First-principles data

Crystal	Symmetry	Case	Method	Remark	Result
bilayer of α-In2Se3-type Al2Te3 (fourfold side down) sliding from AbBcA BaAcB to AbBcA CbBaC stacking	-	sites lettered from the bottom, anions in capitals	rev-vdW-DF2	not checked against measurements	unit-cell parameter frozen at the single-layer value 4.094 angstrom
monoclinic ZrO2	P21/c, monoclinic	Os_Zr center, charge -1, spin 1/2, about C1 symmetry, nucleus: Zr with 7 O at 2.06 to 2.26 Å, 3.19 Å from the atom with the most spin	DD-PBE0 on HSE06 geometries	hardly checked against measurements for such a metal; the isotropic part lacks core polarization	⁹¹Zr anisotropic hyperfine coupling constant b (A∥ = a + 2b) -0.62 MHz
one Pb atom on a free-standing trigonal-prismatic (1H) MoTe2 monolayer missing one Te atom from its upper face	-	-	RPBE on r2SCAN+rVV10 geometries	the same calculation in r2SCAN+rVV10 missed its lab check	E_ads at the most favorable site, referenced to the isolated atom, positive for binding 2.67 eV; relative energy of the permeation transition state (reference: isolated atom) 1.06 eV; energy relative to an adatom on the pristine sheet at its deepest site -2.02 eV; ΔETS for passing through the sheet (ref. adatom on pristine sheet) 1.72 eV
aqueous oxidation of the SiH(OH)-Si back bond at an edge site of an H-capped Si10 cluster modelling silicon (100), by H2O2 with HF	-	3 further explicit waters, etchant at 1 mol/L, its parts already together, multistep oxidation	ωB97M-V/SMD//B3LYP-D4	this method missed its lab check	overall free-energy barrier ΔG‡ (25 °C, largest climb from the reactants or any earlier minimum) 73.8 kJ/mol; decadic logarithm of the Eyring–Polanyi rate per bond in s⁻¹ at 25 °C with the pre-formed etchant complex at 1 mol dm⁻³ -0.1
Ge(100)-(2×1), with one OH and one H on each dimer, and every OH on the same side of the row	-	surface Ge atom (bonded to 3 Ge, and to Cl of the adsorbate; 1.7 Å below the adsorbate-free surface's top heavy atom) beside reacted HCl (split into Cl (on Ge) and H2O (with OH from the slab, with no bond to the surface)), coverage 0.78 per nm²	r2SCAN ΔSCF on r2SCAN+rVV10 geometries	a 3p hole stands in for the 3d one; other products may be lower	Ge 3d5/2 binding energy (referenced to the vacuum level of the adsorbate-free surface, calibrated to one measured line) 34.50 eV; XPS chemical shift of Ge 3d5/2 from the substrate component 0.66 eV; initial-state component of the Ge 3d5/2 binding energy shift with respect to the substrate line 0.50 eV; final-state relaxation term in BE(Ge 3d5/2) − BE(substrate Ge 3d5/2) 0.16 eV
Ti5Si3	P63/mcm	Ga migration by the vacancy mechanism, on Ti's site, paired with a vacancy of Ti	optB86b-vdW on r2SCAN geometries	the same calculation in r2SCAN missed its lab check; an upper bound	activation energy of diffusion at a fixed vacancy concentration 2.10 eV
amorphous oxide of In and Zn in the atomic ratio 2:1	-	O atom (neighbours In at 2.06 Å (which has 6 O), In at 2.09 Å (6 O), In at 2.12 Å (6 O); 3.69 Å from the defect) at an O vacancy holding one H (charge -1; as H on metal; the missing O was bonded to 2 In and 2 Zn; nearest metals Zn at 2.1 Å, Zn at 2.2 Å, In at 2.5 Å, In at 2.5 Å and In at 3.2 Å)	r2SCAN ΔSCF	not checked against measurements; a learned potential made the glass; the structure isn't a minimum in HSE06; it may ionize in a larger cell; metals trap two of the electrons, and in HSE06 such forms are almost never as stable as charge +1; includes a lasting rearrangement of the glass; without the cell's charged background, about 0.2 eV higher per unit of positive charge	O 1s XPS binding energy shift vs. the mean over O atoms in the defect-free film -0.30 eV
atomic N adsorbed on Ru(0001) precovered with 1.9 (MeCp) per nm²	-	1.59 nm² cell	optB88-vdW//rev-vdW-DF2	the same calculation in rev-vdW-DF2 missed its lab check on clean surfaces	formation energy relative to NH3(g) and H2(g) -0.40 eV
GaN	-	Cd_Ga-Zn_Ga associate, net spin 2 μB at charge 0 and 1 μB at charge -1	DFT-r2SCAN	depends on the cell's size; such barriers missed their lab check, and real ones can be far lower	Marcus hole-capture barrier, q = -1 0.00 eV
NH2/NH-terminated β-Si3N4(0001) (6.0 NH2 nm⁻², 6.0 NH nm⁻²)	-	band of the bend of NH bonded to two Si (mixed with the wag of CH2 bonded to C and Si; one mode per cell) at the reacting site after the step N-H* + Si(nPr)(OMe)3 → N-Si(nPr)(OMe)2* + MeOH, 1.5 nm² cell	rev-vdW-DF2	not checked against measurements; the product may have lower forms	IR band intensity per simulation cell (electric field along the surface normal) 55 km/mol
SiFI* → SiF* + I* on Si-terminated ZrSi2(021) (c < a < b)	-	-	optB88-vdW//rev-vdW-DF2	the same calculation in rev-vdW-DF2 missed its lab check	activation barrier relative to the adsorbed reactant 0.24 eV
ferroelectric orthorhombic HfO2	-	Y_Hf-Zr_Hf associate, charge +1, spin 1, about C1 symmetry, nucleus: Zr with 7 O at 2.03 to 2.26 Å, part of the defect, 4.37 Å from the atom with the most spin	DFT-HSE06	the isotropic part is numerically unsure by about 3 MHz; the electron may be partly the host's own; the isotropic part lacks core polarization	⁹¹Zr isotropic hyperfine coupling constant -0.06 MHz
otherwise H-passivated 4H-SiC(0001) surface with bilayer-high steps	-	reaction CH3Cl(g) → CH3* + Cl* (dissociative adsorption) at two neighbouring atoms of a step's edge (bare C and bare C), 2.62 nm² cell	RPBE//r2SCAN+rVV10	r2SCAN+rVV10 missed its lab check on barriers; a higher saddle may lie on the way; a spin crossing wasn't calculated	ETS relative to separated reactants 1.59 eV; backward reaction barrier 3.33 eV
gaseous SiCl3(iPr-amd)	-	name: trichloro(N,N'-diisopropylacetamidinato)silane	ωB97M-V//ωB97X-D3(BJ)	-	RMS radius of the excess-electron orbital in the relaxed anion 1.9 angstrom
AlN(10-10) passivated with one NH2 group on every outermost Al and one H atom on every outermost N	-	band of the scissor of NH2 bonded to Hf (mixed with the scissor of NH2 bonded to Al; 3 modes per cell) at the reacting site before the step N-H* + N-Hf(NH2)3* → (N)2Hf(NH2)2* + NH3 (earlier: HfCl4 binds at N-H and loses Cl as HCl, then NH3 replaces the grafted group's Cl with NH2, releasing HCl (three times)), 0.9 nm² cell	rev-vdW-DF2	not checked against measurements	IR band intensity per simulation cell (electric field along the surface normal) 31 km/mol
hydroxyl-covered wurtzite-type ZnO(0001) bearing 5.6 bridge-bonded OH groups per square nanometer	-	In atom (in C6H15InN; bonded to 2 C, and to 2 O of the surface) of the adsorbed product of the step O-H* + InMe2(dmp) → O-InMe(dmp)* + CH4 (dmp = 3-dimethylaminopropyl), coverage 0.92 per nm²	r2SCAN+rVV10	the slab has an unscreened polarization field; the product may have lower forms	d_min(In–C) 2.17 angstrom; d_max(In–C) 2.19 angstrom; shortest In–O bond length to the surface 2.11 angstrom; In-O bond length to surface (max) 2.17 angstrom; z coordinate relative to the highest non-hydrogen atom of the slab without adsorbate 1.6 angstrom
SiO2 on Si(001)	-	O dangling bond (backed by one Si) with added OH (charge 0; 3.0 Å into the amorphous SiO2 from the interface; nearest its centre are O at 0.5 Å, H at 0.9 Å and O at 1.1 Å) in a stack	PBEsol on HSE06 geometries	atoms' shifts narrowly missed their lab check; one small model of the interface	initial-state O 1s core-level shift (CLS) in binding energy due to the defect for a single atom at 3.1 Å from its centre (higher in value of 2 inequivalent sites there) 0.13 eV; defect-induced initial-state ΔEB(O 1s) for one atom at a distance of 3.4 Å from the defect center 0.17 eV; defect-induced ΔEB(Si 2p) (initial state, one atom 3.5 Å from the defect center, lower of 2 distinct values there) -0.13 eV; initial-state Si 2p core-level shift (CLS) in binding energy due to the defect for a single atom at 3.5 Å from its centre (higher in value of 2 inequivalent sites there) -0.07 eV; defect-induced initial-state ΔEB(O 1s) for one atom at a distance of 3.6 Å from the defect center -0.13 eV; defect-induced initial-state ΔEB(Si 2p) for one atom at a distance of 3.6 Å from the defect center -0.11 eV
WC	P-6m2	Fe migration by the vacancy mechanism, on W's site, paired with a vacancy of W	PBEsol on r2SCAN geometries	not checked against measurements; activation energies built on it missed their lab check	migration barrier within the (001) plane 3.65 eV; upper bound on the barrier to 3D long-range migration, Em 4.09 eV; energy of the highest solute–vacancy exchange transition state above the lowest-energy solute–vacancy pair 2.71 eV
aqueous [Hg(C2O4)2(H2O)3]²⁻ ion	-	octahedral, singlet, ligand bound by 3 carboxyl O; ligand, in any protonation state: oxalate	B3LYP-D4/C-PCM with 12 explicit outer waters	-	average bond distance between Hg and the carboxyl O of the ligand 2.292 angstrom; mean Hg–O(H2O) bond length 2.605 angstrom; hydrogen-bond number NHB (donor: solute, acceptor: outer waters) 5; number of solute–outer water hydrogen bonds with the solute as acceptor 8
hydroxylated rutile SnO2(110) (OH_t 4.7 nm⁻², OH_br 4.7 nm⁻²)	-	surface Sn atom (bonded to 5 O, and to S of the adsorbate; 1.9 Å below the adsorbate-free surface's top heavy atom) beside the adsorbed product of the step OH* + H2S → SH* + H2O, coverage 0.78 per nm²	PBEsol ΔSCF on r2SCAN+rVV10 geometries	its lab check passed, but had no case like this; its calibration, in a metal, may not carry over; the product may have lower forms	Sn 3d5/2 binding energy (referenced to the vacuum level of the adsorbate-free surface, calibrated to one measured line) 491.86 eV
α-cristobalite SiO2(101) at a hydroxyl coverage of 4.9 nm⁻² (one OH per silanol Si)	-	reaction O-Nb(OEt)4* + H2O → O-Nb(OH)(OEt)3* + EtOH (co-reactant's ligand exchange; following O-H* + Nb(OEt)5 → O-Nb(OEt)4* + EtOH; the grafted Nb is bonded to one O and one OH of the surface), 1.63 nm² cell	r2SCAN+rVV10	-	vacuum-aligned highest occupied eigenvalue of the initial slab -6.60 eV; lowest unoccupied orbital energy of the unreacted slab on the vacuum scale -2.37 eV; surface-normal dipole of the simulation cell at the TS minus that of the surface before reaction (positive outwards) 0.08 e Å
CH3 on CH2CHCH2/Rh(211) at a precoverage of 2.8 CH2CHCH2/nm²	-	1.07 nm² cell	optB88-vdW//rev-vdW-DF2	the same calculation in rev-vdW-DF2 missed its lab check on clean surfaces	binding energy to the surface (negative if bound) -1.95 eV; adsorption energy relative to that on the clean surface (positive = destabilized) 0.39 eV
TiN(111) with a full next-N-site layer of O, one in three of them bearing H	-	band of the bend of OH bonded to three Ti (4 modes per cell) at the reacting site after the step O-H* + MoO2Cl2 → O-MoO2Cl* + HCl, 0.9 nm² cell	DFT-PBEsol	such values missed their lab check in r2SCAN+rVV10; an idealized termination; the product may have lower forms	harmonic band position averaged over modes with intensities as weights 809 cm⁻¹
product complex of the gas-phase protolysis Rh(Me-amd)(CO)2 + CH3SH → Rh(CH3S)(CO)2 + HMe-amd	-	singlet; HMe-amd: N,N'-dimethylacetamidine, Me-amd: N,N'-dimethylacetamidinate	PBE0-D3(BJ)//ωB97X-D3(BJ)	not checked against measurements	H − H(separated reactants) at 298 K -104.4 kJ/mol
HfO2 over a SiO2 interlayer on Si(001) (model 2)	-	added F atom (bonded to 1 Si at 1.59 Å; 0.7 Å into the amorphous SiO2 from the Si/SiO2 interface at the channel's lower face) at a Si dangling bond (backed by two Si and one O) with added F (charge 0; at the Si/SiO2 interface at the channel's lower face) in a stack	PBEsol ΔSCF on HSE06 geometries	atoms' shifts narrowly missed their lab check; one small model of the interface	Si-VBM-referenced F 1s binding energy Eb with single-line calibration to experiment 685.63 eV
rock salt AlN with Ga on 12.5% of the cation sites and Lu on 12.5% of the cation sites	-	stress-free, one quasi-random Al36Ga6Lu6N48 cell	DFT (LDA)	the same calculation in r2SCAN+rVV10 missed its lab check	energy relative to the wurtzite phase 269.6 meV per formula unit
hexagonal La2O3	-	F_O-V_O associate, charge -1, spin 1, on the O site with 6 La at a mean 2.73 Å and the O site with 4 La at a mean 2.39 Å, about Cs symmetry	DFT-HSE06	-	total spin population on the F atoms 0.04 electrons; total spin population on the La atoms 1.29 electrons; total spin population on the O atoms 0.67 electrons
grain boundary diffusion of O along the Σ5 (310)[001] symmetric tilt grain boundary in fcc Ir	-	-	DFT-r2SCAN	this method missed its lab check	O interstitial migration barrier along [001] 1.42 eV; O interstitial migration barrier along [1-30] 1.03 eV
InGaZnO4 (amorphous, quench rate = 270 K/ps)	-	O atom (neighbours Ga at 1.87 Å (which has 4 O), In at 2.15 Å (4 O), In at 2.21 Å (6 O), In at 2.54 Å (6 O); 3.45 Å from the defect) at an O vacancy holding one H (charge 0; as H on metal; the missing O was bonded to 1 In, 1 Ga and 2 Zn; nearest metals Ga at 1.8 Å, Zn at 1.9 Å, Zn at 2.2 Å, In at 2.4 Å and Zn at 3.4 Å)	LAK on r2SCAN geometries	not checked against measurements; a learned potential made the glass; it may ionize in a larger cell; this form is never the stable one in HSE06	¹⁷O isotropic hfcc -62.3 MHz; principal ¹⁷O HFCC (smallest in magnitude) -54.0 MHz; principal ¹⁷O hyperfine coupling constant of intermediate magnitude -54.3 MHz; ¹⁷O HFC tensor principal value of greatest magnitude -78.5 MHz
unfunctionalized NiAl(110)	-	ordered monolayer of the amine C12H27N (R-NH2 → RNH2*, R = dodecyl), 4.33 molecules per nm², 1 per cell	optB88-vdW on rev-vdW-DF2 geometries	this kind of calculation missed its lab check; such changes were mostly too negative; noisy by about 0.05 eV	ΔWF upon coating -2.91 eV
Si-Si cleavage reaction between F⁻(aq) and the SiH2(SiH3)-SiH3 cluster model of silicon	-	2 further explicit waters, etchant at 1 mol/L, associative path	PBE0-D3(BJ)/SMD//B3LYP-D4	this method missed its lab check; rough, as its top isn't a saddle	overall free-energy barrier ΔG‡ (25 °C, largest climb from the reactants or any earlier minimum) 94.9 kJ/mol; log10 k (Eyring, per bond, k in s⁻¹, 25 °C, 1 M etchant) -3.8
the gas-phase protolysis InCl3 + H2O2 → In(OOH)Cl2 + HCl	-	-	ωB97M-V//ωB97X-D3(BJ)	-	enthalpy change from reactants to products at 298 K 79.8 kJ/mol; reaction free energy ΔG at 100 °C and 1 bar 80.6 kJ/mol; reaction free energy ΔG at 200 °C and 1 bar 80.8 kJ/mol; reaction free energy ΔG at 300 °C and 1 bar 80.9 kJ/mol; reaction free energy ΔG at 400 °C and 1 bar 80.9 kJ/mol